Computed values

Compound & Case & Theory & Remark & Preferred charge state for a Fermi level at the valence band top of amorphous Hf$_{0.5}$Zr$_{0.5}$O$_2$ [e] & Stable defect charge for the Fermi level at the bottom of the conduction band of amorphous Hf$_{0.5}$Zr$_{0.5}$O$_2$ [e] \\
\hline
an O vacancy with added H near the interface of amorphous Hf0.5Zr0.5O2 on amorphous SiO2 & 0.3 Å into the amorphous Hf0.5Zr0.5O2 from interface 1 & TASK & one site in one model; shallow levels aren't counted; the passivant doesn't stay bonded at the defect; includes a wider rearrangement of the stack; its depth differs with its charge & 3 & -1 \\